Computed values

Q: What does the study of adsorption in HSE06 (starting from r2SCAN's structures) give for the (121) surface of YVO3 in Pnma?
A: The CO adsorption energy (HSE06) is -0.61 eV, the H2O adsorption energy (HSE06) is -1.06 eV and the adsorption energy of CO relative to that of H2O at the HSE06 level is 0.45 eV.

Q: What does the study of adsorption in HSE06 (starting from r2SCAN+rVV10's structures) give for the rhombohedral CaSb2Te4 (0001) surface in R-3m?
A: The CO adsorption energy (HSE06) is 0.01 eV.

Q: What does the study of adsorption in HSE06 (starting from r2SCAN+rVV10's structures) give for the monoclinic GdAg3Br6 (10-1) surface in C2?
A: The CO adsorption energy (HSE06) is -0.318 eV.

Q: What does the study of adsorption in HSE06 (starting from r2SCAN's structures) give for the hexagonal La3BeAlS7 (10-10) surface in P6_3?
A: The CO adsorption energy (HSE06) is -0.51 eV.

Task: estimate the the study of adsorption in HSE06 (starting from r2SCAN+rVV10's structures) result for the monoclinic Sr2P2Se6 (100) surface in P2_1/c.
Answer: CO adsorption energy (HSE06) -0.27 eV

Q: What does the study of adsorption in HSE06 (starting from r2SCAN+rVV10's structures) give for the (001) surface of Cs2Mg2Te3 in C2/m?
A: The CO adsorption energy (HSE06) is -0.09 eV.

Task: estimate the the study of adsorption in HSE06 (starting from r2SCAN's structures) result for the (001) surface of Ti3Ta2C4 in C2/m.
Answer: CO adsorption energy (HSE06) -1.817 eV

Task: estimate the the study of adsorption in HSE06 (starting from r2SCAN+rVV10's structures) result for the rhombohedral MgHgTe2 (11-20) surface in R3m.
Answer: CO adsorption energy (HSE06) -0.36 eV

Q: What does the study of adsorption in HSE06 (starting from r2SCAN+rVV10's structures) give for the tetragonal AuSn5Se4 (001) surface in I4/m (slab: large)?
A: The CO adsorption energy (HSE06) is -0.01 eV.

Q: What does the study of adsorption in HSE06 (starting from r2SCAN+rVV10's structures) give for the tetragonal MgCdZn2Te4 (102) surface in I-42m?
A: The CO adsorption energy (HSE06) is -0.36 eV.

Task: estimate the the study of adsorption in HSE06 (starting from r2SCAN+rVV10's structures) result for the monoclinic GeSiS4 (100) surface in P2_1/c (slab: large).
Answer: CO adsorption energy (HSE06) 0.01 eV

Q: What does the study of adsorption in HSE06 (starting from r2SCAN's structures) give for the (0001) surface of Ba7Nb4MoO20 in P-3m1 (slab: large)?
A: The CO adsorption energy (HSE06) is -0.17 eV.

Task: estimate the the study of adsorption in HSE06 (starting from r2SCAN+rVV10's structures) result for the (01-12) surface of NiCN2 in R-3m.
Answer: CO adsorption energy (HSE06) -0.32 eV

Task: estimate the the study of adsorption in HSE06 (starting from r2SCAN's structures) result for the (111) surface of Cs2MnCl6 in Fm-3m.
Answer: CO adsorption energy (HSE06) -0.07 eV

Q: What does the study of adsorption in HSE06 (starting from r2SCAN+rVV10's structures) give for the orthorhombic Cs2P3 (111) surface in Fmmm?
A: The CO adsorption energy (HSE06) is -0.12 eV.

Task: estimate the the study of adsorption in HSE06 (starting from r2SCAN's structures) result for the trigonal Pt2Ga3 (01-11) surface in P-3m1.
Answer: CO adsorption energy (HSE06) -0.798 eV

Q: What does the study of adsorption in HSE06 (starting from r2SCAN+rVV10's structures) give for the (100) surface of K4GeSe4 in P21 (slab: large)?
A: The CO adsorption energy (HSE06) is -0.16 eV.

Q: What does the study of adsorption in HSE06 (starting from r2SCAN+rVV10's structures) give for the tetragonal HgCo(SeCN)4 (100) surface in I-4?
A: The CO adsorption energy (HSE06) is 0.00 eV.

Task: estimate the the study of adsorption in HSE06 (starting from r2SCAN's structures) result for the monoclinic Sc2Ti2O7 (111) surface in C2/m.
Answer: CO adsorption energy (HSE06) -0.40 eV

Q: What does the study of adsorption in HSE06 (starting from r2SCAN's structures) give for the trigonal Mg2ZnP2 (11-20) surface in P3m1?
A: The CO adsorption energy (HSE06) is -0.25 eV.

Task: estimate the the study of adsorption in HSE06 (starting from r2SCAN's structures) result for the tetragonal Na2Sm2Ti3O10 (001) surface in I4/mmm.
Answer: CO adsorption energy (HSE06) -0.12 eV

Task: estimate the the study of adsorption in HSE06 (starting from r2SCAN's structures) result for the monoclinic Ag2NiF4 (100) surface in P2_1/c (slab: large).
Answer: CO adsorption energy (HSE06) -0.55 eV

Q: What does the study of adsorption in HSE06 (starting from r2SCAN+rVV10's structures) give for the tetragonal RaAg2GeS4 (001) surface in I-42m?
A: The CO adsorption energy (HSE06) is -0.17 eV.

Q: What does the study of adsorption in HSE06 (starting from r2SCAN's structures) give for the AlB2-type HfB2 (10-11) surface in P6/mmm?
A: The CO adsorption energy (HSE06) is -1.473 eV.